Formula & Space group & Case & Functional & Remark & E$_{vac}$ − E$_{VBM}$ [eV] & observed \\
\hline
carbon & - & silicon substitutional in a sheet, under +3.2% of biaxial strain in its plane, 1 in 32 & LAK & - & 4.41 & - \\
zinc telluride & - & (10$\bar{1}$0) thin film, about 11 Å thick & DFT-PBE & - & 5.11 & - \\
Sn$_3$PtSe$_8$ & C2/m & two-dimensional (2D) nanosheet, 2 layers & LAK & - & 6.08 & - \\
low cristobalite (silica) & - & (100)-oriented surface, 7.6 Å film & PBE0@PBE & - & 9.61 & SiO2 (amorphous): ionisation energy = 9.4 eV \\
zinc-blende cadmium selenide & F$\bar{4}$3m & (110)-oriented surface, 6.5 Å film & PBE+D4 & - & 5.64 & CdSe (wurtzite, P63mc): ionisation energy = 6.62 eV ((110) face, photothreshold) \\
B1 strontium oxide & - & (110)-oriented surface, 7.2 Å film & DFT-PBEsol & - & 3.24 & - \\
WSSe & R3m & two-dimensional (2D) nanosheet, 3 layers & SCAN & doubtful & 3.68 & - \\
SbInSeTe$_2$ & - & neutral tellurium antisite on the selenium site in a sheet, 35-atom cell & DFT-HSE06 & doubtful & 5.20 & - \\